Simulation summary

Within DFT-PBEsol, Ag2KSb in Cmcm is found to have a computed band gap of 0.00 eV.